First-principles data

Crystal	Symmetry	System	Functional	Result	experiment
monoclinic RuBaF5	P2_1/c	-	DFT (r2SCAN)	calculated VBM–CBM gap 0.82 eV	-
trigonal Fe2MnV3	P-3m1	-	DFT (r2SCAN)	magnetization M 0.31 μB/atom	-
monoclinic AlLa2Se5	Cm	-	r2SCAN+rVV10	calculated VBM–CBM gap 1.24 eV	-
cubic magnesium ferrite	I-43d	-	DFT (r2SCAN)	largest atom-resolved magnetic moment 3.64 μ_B; volume magnetization μ0M 0.00 T; FM stabilisation energy against the most favourable competing order -285 meV per magnetic atom	MgFe2O4 (Fd-3m): saturation magnetisation 0.14 T (298 K); MgFe2O4 (spinel, Fd-3m): ordered moment 2.48 μB (for Fe, Fe3+ on octahedral B site, 14 mol% Mg on A sites, neutron diffraction)
triclinic In3AsS6	P-1	-	r2SCAN+rVV10	ΔHf -0.60 eV per atom	-
hexagonal La15Ge9O	P6_3mc	-	DFT (r2SCAN)	theoretical density 6.27 g/cm³; energy above the convex hull of competing phases 33 meV atom⁻¹; energy of cohesion 4.90 eV per atom; electronic density of states at the Fermi level N(EF) 0.58 per eV per atom	-
MgCdS2	Cmmm	-	r2SCAN+rVV10	theoretical density 3.36 g/cm³; energy above the convex hull of competing phases 69 meV atom⁻¹; energy of cohesion 3.50 eV per atom	-
tetragonal SnCd2SiP4	I-4	-	DFT (r2SCAN)	calculated VBM–CBM gap 1.58 eV	-
monoclinic Si8B12P	C2/m	non-spin-polarized	DFT (r2SCAN)	V/N 12.4 Å3/atom	-
monoclinic Mo3As5	Pm	-	r2SCAN+rVV10	theoretical density 7.90 g/cm³; energy above the convex hull of competing phases 58 meV atom⁻¹; energy of cohesion 4.42 eV per atom; electronic density of states at the Fermi level N(EF) 0.37 per eV per atom	-
LuFeGe2	Cmcm	(061) surface, no spin	DFT (PBEsol)	work function 4.41 eV	-
rhombohedral MnLi12O7	R-3m	-	r2SCAN+U	spin-spiral energy gain over the lowest collinear state 0.7 meV per magnetic atom; spin-spiral period 10 Å; angular deviation δθ from collinearity for the nearest twisted spin pair in the magnetic spiral 60 °; turn angle per unit length of the magnetic spiral 373 ° per nm	-
SrGa2Ge2O8	P21/c	-	DFT (r2SCAN)	magnetization M 0.00 μB/atom	-
monoclinic MoCrFeO6	P2_1/c	-	r2SCAN+U	calculated VBM–CBM gap 1.43 eV	-
NbFe2	P63/mmc	-	r2SCAN+rVV10	ΔHf -0.03 eV per atom	NbFe2 (C14, P63/mmc): formation enthalpy -61.4 kJ/mol, or -0.212 eV/atom
hexagonal TaCr3Se8	P6_3/mmc	double counting: fixed, bands: pbesol, kelvin: 600	PBEsol+DMFT at 600 K with a fixed double counting	DMFT magnetic-ion character of the band-edge states (lesser of the two edge values, 0 if there is no gap or a broad band defines it) 0.00 %	-